Computed values

crystal & symmetry & method & average ε$_{∞}$ & polarization-averaged long-wavelength refractive index \\
\hline
InBAl$_{2}$N$_{4}$ & P3m1 & AK13 & 5.284 & 2.299 \\